Calculated properties

r2SCAN+U+rVV10 gives MnO (space group P42/mnm) a theoretical electronic band gap of 1.0 eV. In experiments on MnO (Fm-3m), the band gap is 3.7 eV.